Calculated properties

We ran HSE06@PBE on the (100) surface of SiGe [C2/c] (9.6 Å film, hydrogen-capped) and found that its electron affinity χ is 3.3 eV.

We ran DFT (PBE) on a (11-20)-oriented surface of Ga3P2As [#156] (film thickness 3.9 Å) and found that its electron affinity χ is 3.7 eV.